DFT results

| Crystal | Space group | Case | Theory | Remark | Result |
|---|---|---|---|---|---|
| Pb5S4Se | I4/mmm | (100) surface, 8.3 Å film | DFT (LDA) | - | surface energy γ 0.4 J m⁻² |
| Si2CGe | Pmn21 | Al substituting for Si (3-fold site), 12.5% Al | DFT-PBEsol | - | cell length a 3.324 angstrom; cell parameter along the b axis 7.184 angstrom; unit cell dimension c 5.007 angstrom; average distance from the dopant site to its 3 nearest neighbors 2.040 angstrom; atomic volume change ΔΩ/Ω_0 1.122 % |
| C7Si (11-20) surface | P3m1 | 6.6 Å slab | DFT-HSE06 | doubtful: so small a gap may close between the k-points | calculated bandgap energy 0.1 eV |
| Sn3S2Se4 | Cm | - | PBE+D3(BJ) | doubtful | harmonic mean of the directional hole effective masses 0.574 mₑ |